{"compound": "solid Ru(C18H24) (C18H24 has SMILES CC(C)C(c1ccc[cH-]1)C([c-]1cccc1)C(C)C)", "system": "molecular crystal, space group P21, 2 formula units per primitive cell", "method": "rev-vdW-DF2", "density [g/cm3]": 1.576, "unique-axis length [Å]": 10.477}
{"compound": "CH3CH(CH)NC(CH3)NCH(CH3)CH3* on Al/Co-terminated CoAl(110)", "method": "rev-vdW-DF2", "remark": "this method missed its lab check; the program warned about an electronic state", "formation energy w.r.t. CH4(g) + NH3(g) + H2(g) [eV]": 5.70}